Crystal; Space group; System; Method; Remark; Result
Ag2SiSe3; P21/c; Se vacancy, site 4e at 0.04 0.75 0.85; r2SCAN with HSE06 band edges; further charges may be stable; "E_ZPL (electron capture, initial charge +2) 1.26 eV; relaxation energy for electron capture in charge state +2 1.06 eV; mean energy of the phonons coupled to electron capture by a center of charge +2 17 meV; lower bound on the HR factor for electron capture at charge +2 63.0; classical activation energy for non-radiative electron capture by a centre of charge +2 0.01 eV"
CaBrCl; P21/m, #11; -; r2SCAN+rVV10; -; "E_exf 9.4 meV/Å²; energy per atom required to isolate a layer from the bulk 47 meV per atom; exfoliation energy relative to a lower-energy bulk stacking 9.6 meV/Å²; depth of the monolayer valence band maximum below the vacuum level 8.09 eV"
4H-SiC; P63mc, #186; Li-on-Si substitution (Li_Si), site 2a at 0 0 0; DD-RSH-CAM; -; luminescence band width at 300 K for capture of a hole by the defect with charge -2 0.41 eV
Ca2ZrO4; Pbam, #55; O vacancy (V_O), site 4g at 0.23 0.04 0, in the growth that favours it most; r2SCAN with HSE06 band edges; further charges may be stable; ΔHf (EF = E_VBM + Eg/2) -0.56 eV
cubic La2O3; -; interstitial La (La_i), in the growth that favours it most; r2SCAN with HSE06 band edges; -; ΔHf (EF = E_VBM + Eg/2) -1.01 eV
Cs2B12H12; Fm-3, #202; (331) facet, top layer H, then a half layer of H, BH (out of B2H), H (out of BH), B (out of BH), B (out of B2H), B, CsH, a half layer of H, B, B, H and B, from the bulk band edges; r2SCAN; -; electron affinity (EA) 1.39 eV
Ag6PtF12; R-3, #148; (11-20) facet, top layer Ag, then F, F, Ag and 2 F; r2SCAN; -; scalar surface stress ½ Tr f (positive if tensile) -0.2 N/m
pyrochlore La2Hf2O7; -; neutral Hf vacancy (V_Hf), Hf-rich; r2SCAN; -; ΔEf 16.57 eV